Calculated properties

Crystal & Symmetry & Theory & Remark & Energy of mixing ΔE_mix (reference states: PdCu and ZnCu, both in space group Pm-3m) [meV atom⁻¹] \\
\hline
ZnPdCu2 & P4/mmm & RPA@r²SCAN & doubtful: the cell and its end members may not have kept one structure & -173.8 \\